Compound & Space group & System & Functional & Remark & Result \\
\hline
V2MoO6 & P42/mnm & - & r²SCAN+rVV10 & - & density of electronic states g(E) within roughly 0.4 eV on either side of the Fermi level 0.627 states/eV per atom \\
Mn2HfWO8 & Cmmm & (010) surface, 3.5 Å film & HSE06 & not the ground state & ionization potential 8.11 eV \\
Nb4CuGaC2 & P-6m2 & (11-20) surface, 4.7 Å film & HSE12s & doubtful: it includes the strain energy of another functional's geometry & surface energy 2.60 J/m2 \\
Li4BaBi2 & R-3m & (10-10) surface, 7.0 Å film & r²SCAN & doubtful: the cells may differ in a second way, such as a distortion that only some of them made, so their differences needn't come from the stated change & ionization potential 2.94 eV \\
AgTlS & Pnma & (010)-oriented surface, 6.5 Å slab & LDA & doubtful: it includes the strain energy of another functional's geometry & surface energy 0.44 J/m2 \\
Y$_3$PSb$_2$ & I4/mmm & (001)-oriented surface, 8.9 Å slab & HSE06 & doubtful: it includes the strain energy of another functional's geometry & surface energy 0.45 J/m2 \\
Hf$_4$IrAu & P4/mmm & (110)-oriented surface, 9.1 Å slab & PBEsol & - & surface energy 1.99 J/m2 \\
Ti$_2$Pt$_3$Cu$_3$ & R32 & - & PET-OMat-S (machine-learned potential) & - & lowest optical-branch frequency at the BZ center (negative for an imaginary mode) 55.72 cm⁻¹ \\